{"compound": "Fm-3m DyH2 (111)/Im-3m W (110)", "method": "r²SCAN+rVV10", "work of separation [J/m²]": 2.71, "shortest distance across [Å]": 1.89, "contact potential [eV]": -1.98}
{"compound": "Pnma Cs2S(101) on R3m Sb2TeSe2(0001)", "method": "r²SCAN+rVV10", "work of separation [J/m²]": 0.210, "shortest distance across [Å]": 3.61}